Computed values

Q: What does DFT (PBEsol) give for Al4GaSb5 (I-4m2)?
A: The hole mass (harmonic mean over directions) is 0.144 m_e, the shear modulus (Hill average) is 29.28 GPa, the Young's modulus (Hill average) is 74.28 GPa, the elastic constant C11 is 97.90 GPa and the elastic constant C12 is 22.76 GPa.

Q: What does DFT (PBEsol) give for Ir7Nb5 (Pmm2)?
A: The density of states within about 0.4 eV of the Fermi level is 0.793 states/eV per atom.

Task: estimate the DFT (PBEsol) result for As substituting for Si in Ta2RuSi2 (C2/m) (1 in 12).
Answer: substitution energy 1.11 eV

Task: estimate the r2SCAN meta-GGA result for scandium on the magnesium site (Sc(Mg)) (site 3 of 3) in Mg5P8 (C2/m) (1-in-10 replacement).
Answer: substitution energy -1.09 eV